Calculated properties

Crystal & Symmetry & Theory & Result \\
\hline
monoclinic Na$_{2}$BaRuF$_{8}$ & P2/m & r2SCAN shifted to the HSE06 gap & refractive index n (λ → ∞) 1.51; ε$_{inf}$ 2.29; refractive index at 589 nm 1.53; static electronic birefringence 0.058; Δn at 589 nm 0.062; direct-transition absorption onset at α = 1 × 10⁴ cm⁻¹ 4.15 eV \\
rhombohedral RbNa$_{6}$SbO$_{6}$ & R$\bar{3}$m & r2SCAN shifted to the HSE06 gap & refractive index n (λ → ∞) 1.69; ε$_{inf}$ 2.87; refractive index at 589 nm 1.73; static electronic birefringence 0.001; Δn at 589 nm 0.002; Abbe's number 27 \\
monoclinic KLaSiS$_{4}$ & P2$_{1}$ & r2SCAN+rVV10 shifted to the HSE06 gap & refractive index n (λ → ∞) 2.17; ε$_{inf}$ 4.71; refractive index at 589 nm 2.25; static electronic birefringence 0.072; Δn at 589 nm 0.087; Abbe's number 19 \\
trigonal LiCdRuF$_{6}$ & P$\bar{3}$1c & r2SCAN shifted to the HSE06 gap & refractive index n (λ → ∞) 1.60; ε$_{inf}$ 2.56; refractive index at 589 nm 1.62; static electronic birefringence 0.025; Δn at 589 nm 0.025; Abbe's number 39 \\